amorphous HfO2 surface with an OH density of 6.7 nm⁻², Hf(NO3)4 adsorbed on a full inhibitor layer of acetic acid (bound by AcOH + OH* → C2H3O2* + H2O; 6.7 per nm²), less one molecule per cell,, slab cell with a surface area of 1.19 nm² by transition-state theory on r²SCAN+rVV10 (remark: not checked against measurements; one patch of a glass that a learned potential made; with estimated vibrations) → activation energy for molecular desorption from the Arrhenius equation at 250 °C 1.56 eV, lg(A/s⁻¹) for desorption of the undissociated molecule, T = 250 °C 20.7, log10 of the rate coefficient for molecular desorption in s⁻¹ at 150 °C 2.1, log10 of the rate coefficient for molecular desorption in s⁻¹ at 250 °C 5.7, log10 of the rate coefficient for molecular desorption in s⁻¹ at 350 °C 8.1